First-principles data

c(4×4)β reconstruction of clean GaAs(001), neutral S atom on As's site, 1.28 nm² cell | HSE06-D3(BJ)//r²SCAN+rVV10 (remark: r2SCAN+rVV10 missed its lab check; includes a rearrangement of the surface; may include the trapping of the dopant's carrier) | segregation energy from the eighth atomic layer to the second atomic layer (a fourfold site next to two anions) (negative if favourable) -0.39 eV | segregation energy from the eighth atomic layer to the second atomic layer (a threefold site next to one anion) (negative if favourable) -0.93 eV